Computed values

| Crystal | Symmetry | Theory | Formation energy [eV per atom] |
|---|---|---|---|
| Ag6Cu6Sb4SeS12 | I-43m | DFT (r2SCAN) | -0.26 |